Simulation summary

Q: What does r²SCAN on r²SCAN+rVV10 geometries give for a freestanding HfO2 membrane with (100) faces and 6 cation layers, derived from the antipolar orthorhombic Pbca polymorph (indexed on a 10.0 × 5.2 × 5.0 Å cell, with 1 × (O added as a peroxide) on each face per 26 Å² cell) (remark: not checked against measurements)?
A: The E_surf (mean of both faces, relative to the crystal and free O2 at 0 K) is 2.17 J/m^2, the relative energy ΔE taking the bulk m-phase (P21/c) and isolated O2 at 0 K as zero is 637.1 meV per cation, the parent bulk phase energy with the monoclinic (P21/c) bulk set to zero is 44.1 meV per cation, the energy change on O2 uptake by the bare film to form peroxide, per oxygen atom added (negative if favored) is 0.092 eV and the unsigned vacuum potential jump ΔV_vac between opposite faces is 0.00 eV.

Task: estimate the r²SCAN+rVV10//rev-vdW-DF2 result for an IrSi(110) slab [Pnma] (outer planes as cut: Si/Si/Ir2/Si at depths of 0.0/0.4/0.9/1.4 Å, axes: 5.6 × 3.3 × 6.3 Å) (remark: not checked against measurements).
Answer: E_surf (at mid-range chemical potentials) 2.24 J/m^2

Task: estimate the r²SCAN on r²SCAN+rVV10 geometries result for an unsupported (010) nanosheet comprising 7 cationic layers of m-Hf0.5Zr0.5O2 (P21/c) (Hf and Zr in alternate planes, bare) (remark: not checked against measurements).
Answer: E_surf (mean of both faces) 1.50 J/m^2, energy with respect to the bulk monoclinic (P21/c) phase 354.1 meV per cation and unsigned vacuum potential jump ΔV_vac between opposite faces 0.02 eV

Q: What does PBEsol on r²SCAN+rVV10 geometries give for a free-standing (001) film of 9 cation layers cut from rutile (P42/mnm) TiO2 (bare) (remark: not checked against measurements)?
A: The E_surf (mean of both faces) is 1.48 J/m^2 and the unsigned vacuum potential jump ΔV_vac between opposite faces is 0.00 eV.

Task: estimate the r²SCAN on r²SCAN+rVV10 geometries result for a Pca2_1 ZrO2 (100) slab in vacuum (2 cation layers) (polar axis c, with 2 × (O replaced by 2 F) on each face per 26 Å² cell) (remark: not checked against measurements).
Answer: E_surf (mean of both faces, relative to the crystal and free HF and H2O at 0 K) -1.24 J/m^2, E_form referenced to monoclinic P21/c bulk and free molecular HF and H2O at 0 K -944.9 meV per cation, parent bulk phase energy with the monoclinic (P21/c) bulk set to zero 50.0 meV per cation and unsigned vacuum potential jump ΔV_vac between opposite faces 0.00 eV

Q: What does one-shot HSE06 on r²SCAN+rVV10 orbitals and geometries give for c-CeO2(111) (fluorite, Fm-3m, free-standing slab, 5 cation layers) (with 1 NH3 taken up on each face per 51 Å² cell) (remark: not checked against measurements)?
A: The E_surf (mean of both faces, relative to the crystal and free NH3 at 0 K) is 0.64 J/m^2, the energy relative to the bulk cubic (fluorite, Fm-3m) phase and free NH3 at 0 K is 203.9 meV per cation and the mean NH3 uptake energy per molecule, relative to the adsorbate-free film (negative if downhill) is -0.518 eV.

Task: estimate the RPBE on rescaled PBEsol geometries result for a CoSi2(223) slab (fluorite structure, unreconstructed, terrace ending in a whole Si-Co-Si layer, vicinal to (111), second lowest-energy edge termination in PBEsol at midway chemical potentials, whose least coordinated atom is Si with 5 neighbours, stoichiometric) (remark: not checked against measurements).
Answer: E_surf 1.58 J/m^2

Task: estimate the HSE06 on r²SCAN+rVV10 geometries result for a freestanding (0001)-oriented film of wurtzite AlN (P63mc, 2 cation layers thick) (2×2 cell, with 3 × (F⁻ added on the positive face and H⁺ added on the negative face) per 33 Å² cell) (remark: not checked against measurements).
Answer: E_surf (mean of both faces, relative to the crystal and free HF at 0 K) -0.09 J/m^2 and energy with respect to bulk wurtzite (P63mc) and gas-phase HF at 0 K -45.6 meV per cation

Q: What does r²SCAN+rVV10//rev-vdW-DF2 give for a Ni2Si(100) slab [Pnma] (outer planes as cut: Si/Si/Ni/Ni at depths of 0.0/0.4/0.6/1.2 Å, axes: 5.0 × 3.7 × 7.0 Å) (remark: not checked against measurements)?
A: The E_surf (at mid-range chemical potentials) is 2.49 J/m^2.

Task: estimate the one-shot HSE06 on r²SCAN+rVV10 orbitals and geometries result for a freestanding (11-20)-oriented α-Al2O3 (corundum structure, R-3c) film 6 cation layers thick (indexed on a 4.8 × 4.8 × 13.0 Å cell, with 2 × (O replaced by 2 F) on each face per 36 Å² cell) (remark: not checked against measurements).
Answer: E_surf (mean of both faces, relative to the crystal and free HF and H2O at 0 K) -0.04 J/m^2, energy relative to the bulk α (corundum, R-3c) phase and free HF and H2O at 0 K -7.9 meV per cation, E_sub per substitution of 2 F for one O on the pristine slab, using HF and producing H2O (negative when energetically favoured) -2.406 eV and shift in bulk-based ionization potential from the bare-slab value (averaged over both surfaces) 0.81 eV

Q: What does one-shot HSE06 on r²SCAN+rVV10 orbitals and geometries give for a free-standing rock-salt (Fm-3m) MgO(110) slab with 5 cation layers (bare) (remark: not checked against measurements)?
A: The E_surf (mean of both faces) is 2.43 J/m^2 and the energy relative to the bulk rock salt (Fm-3m) phase is 752.4 meV per cation.

Q: What does r²SCAN+rVV10//rev-vdW-DF2 give for a Pt2Si(103) slab [I4/mmm] (outer planes as cut: Pt/Pt/Si/Pt at depths of 0.0/0.9/1.3/1.8 Å, axes: 4.0 × 4.0 × 6.0 Å) (remark: not checked against measurements)?
A: The E_surf (at mid-range chemical potentials) is 2.23 J/m^2.

Task: estimate the PBEsol on r²SCAN+rVV10 geometries result for the 8-cation-layer free-standing (001) slab of α-PbO2-structured GeO2 (Pbcn) (indexed on a 4.3 × 5.3 × 4.8 Å cell, bare) (remark: not checked against measurements).
Answer: E_surf (mean of both faces) 1.41 J/m^2, total energy minus that of the bulk rutile (P42/mnm) phase 350.3 meV per cation, energy of the bulk counterpart above bulk rutile (P42/mnm) 98.0 meV per cation and unsigned vacuum potential jump ΔV_vac between opposite faces 0.00 eV

Task: estimate the rev-vdW-DF2 result for a Si2V(10-12) slab [P6222] (outer planes as cut: V/VSi/Si/Si2 at depths of 0.0/0.4/0.8/1.2 Å) (remark: not checked against measurements).
Answer: E_surf (at mid-range chemical potentials) 2.94 J/m^2, E_surf (Si-poor limit) 2.89 J/m^2 and E_surf (Si-rich limit) 2.99 J/m^2

Q: What does one-shot HSE06 on r²SCAN+rVV10 orbitals and geometries give for a free-standing (-201) film of 6 cation layers cut from β (C2/m) Ga2O3 (indexed on a 12.2 × 3.0 × 5.8 Å cell, 2×1 cell, with 2 NH3 taken up on each face per 45 Å² cell) (remark: not checked against measurements)?
A: The E_surf (mean of both faces, relative to the crystal and free NH3 at 0 K) is 0.17 J/m^2, the energy relative to the bulk β (C2/m) phase and free NH3 at 0 K is 40.1 meV per cation and the mean NH3 uptake energy per molecule, relative to the adsorbate-free film (negative if downhill) is -1.084 eV.